DFT results

PET-MAD corrected by r2SCAN, by classical dynamics at 300 K gives monoclinic double perovskite Sr2InNbO6 a linear expansion coefficient α at 300 K from MD with a DFT-corrected force field of 10.7 ppm/K.